Task: estimate the r²SCAN result for orthorhombic ZrAuAl (Pnma, #62).
Answer: maximum local magnetic moment 0.28 Bohr magnetons, saturation magnetisation μ_0M_s 0.11 T, absolute value of the spin polarization at EF 20 % and ferromagnetic stabilization energy relative to the lowest competing magnetic order 8 meV per magnetic atom

Q: What does r2SCAN+U give for perovskite KCoF3 (Pm-3m)?
A: The maximum local magnetic moment is 2.63 Bohr magnetons, the saturation magnetisation μ_0M_s is 0.00 T and the ferromagnetic stabilization energy relative to the lowest competing magnetic order is -45 meV per magnetic atom.
In the lab, KCoF3 (Pm-3m) shows an ordered moment of 3.3 μB (perovskite, for Co).

Q: What does r²SCAN give for hexagonal LiWN2 (P63/mmc, #194)?
A: The maximum local magnetic moment is 0.16 Bohr magnetons, the saturation magnetisation μ_0M_s is 0.15 T, the absolute value of the spin polarization at EF is 51 % and the ferromagnetic stabilization energy relative to the lowest competing magnetic order is 8 meV per magnetic atom.

Task: estimate the r²SCAN result for rhombohedral NaRa2Pt2 (R-3m, #166).
Answer: maximum local magnetic moment 0.03 Bohr magnetons, saturation magnetisation μ_0M_s 0.03 T and absolute value of the spin polarization at EF 15 %

Task: estimate the r²SCAN result for trigonal ScMnCo3Si (P3m1, #156).
Answer: maximum local magnetic moment 3.13 Bohr magnetons, saturation magnetisation μ_0M_s 0.80 T, absolute value of the spin polarization at EF 100 % and ferromagnetic stabilization energy relative to the lowest competing magnetic order 38.5 meV per magnetic atom

Q: What does r2SCAN+U give for tetragonal Li3MnOF3 (P4/nmm, #129)?
A: The maximum local magnetic moment is 4.13 Bohr magnetons, the saturation magnetisation μ_0M_s is 0.00 T and the ferromagnetic stabilization energy relative to the lowest competing magnetic order is -76 meV per magnetic atom.

Q: What does r²SCAN give for orthorhombic LiTiIn4 (Pmmm, #47)?
A: The maximum local magnetic moment is 1.32 Bohr magnetons, the saturation magnetisation μ_0M_s is 0.00 T, the absolute value of the spin polarization at EF is 0.0 % and the ferromagnetic stabilization energy relative to the lowest competing magnetic order is -54 meV per magnetic atom.

Q: What does r2SCAN+U give for Li2CrF6 (P42/mnm) (remark: the magnetic order is undecided)?
A: The maximum local magnetic moment is 1.64 Bohr magnetons, the saturation magnetisation μ_0M_s is 0.25 T and the ferromagnetic stabilization energy relative to the lowest competing magnetic order is 1 meV per magnetic atom.